Computed values

[ωB97X-D3(BJ)] gaseous SeCl(NEtMe), name: chloro(ethylmethylamido)selenium: Se-Cl distance = 2.208 Å, Se-N distance = 1.780 Å, Cl-Se-N angle = 102 degrees